## NbNiSi (Pnma)
DFT-PBE results
net magnetic moment μ: 0.00 Bohr magnetons per atom

## LaAc3Fe4O12 (Im-3m)
r2SCAN+U results
net magnetic moment μ: 0.00 Bohr magnetons per atom

## Sm5MgBi3 (P63/mcm)
DFT-r2SCAN results
remark: 4f moments left out
net magnetic moment μ: 0.11 Bohr magnetons per atom

## (H3O)Cl3·H2O (Cm)
DFT-r2SCAN results
net magnetic moment μ: 0.00 Bohr magnetons per atom

## ScFeSi (Pnma)
DFT-PBE results
net magnetic moment μ: 0.00 Bohr magnetons per atom

## KVNiAs2 (P4/nmm)
DFT-r2SCAN results
net magnetic moment μ: 0.00 Bohr magnetons per atom

## TlInSb2O8 (Imm2)
r2SCAN+rVV10 results
net magnetic moment μ: 0.00 Bohr magnetons per atom

## Fe9Rh3Si4 (P-43m)
DFT-PBE results
net magnetic moment μ: 1.18 Bohr magnetons per atom

## Tl2CdSnTe4 (I-42m)
DFT-PBEsol results
net magnetic moment μ: 0.00 Bohr magnetons per atom

## CaLa2NiO6 (Cmc21)
r2SCAN+U results
net magnetic moment μ: 0.40 Bohr magnetons per atom

## LiMg2AgC6 (Cm)
DFT-r2SCAN results
net magnetic moment μ: 0.00 Bohr magnetons per atom

## KFeCr2O8 (C2/m)
r2SCAN+U results
net magnetic moment μ: 0.00 Bohr magnetons per atom

## HfPdAs (Pnma)
DFT-r2SCAN results
net magnetic moment μ: 0.00 Bohr magnetons per atom

## La2FeIrO6 (P21/c)
DFT-r2SCAN results
net magnetic moment μ: 0.00 Bohr magnetons per atom

## NaMn2Pd4O12 (P2/m)
r2SCAN+U results
remark: the magnetic order is undecided
net magnetic moment μ: 0.37 Bohr magnetons per atom

## Na3Cu8Se8 (P-3m1)
r2SCAN+rVV10 results
net magnetic moment μ: 0.00 Bohr magnetons per atom